First-principles data

According to r2SCANh, Li2Mn(CO3)2(O2) [P-1] has a volume of 9.9 Å^3/atom.